Computed values

Calculations on Zr2CrMnCo2 [Cmcm] (+3% biaxial strain in the (100) plane) with LDA yield a density of electronic states g(E) within roughly 0.4 eV on either side of the Fermi level of 1.367 states/eV per atom, a spin polarisation of the electronic states near the Fermi level of -6.72 % and a largest local magnetic moment (spin contribution) of 1.274 Bohr magnetons. Calculations on Mn₂FeGa₃ [P4/mmm, No. 123] with GGA-PBEsol yield a density of electronic states g(E) within roughly 0.4 eV on either side of the Fermi level of 0.691 states/eV per atom, a spin polarisation of the electronic states near the Fermi level of -35.57 % and a largest local magnetic moment (spin contribution) of 2.433 Bohr magnetons.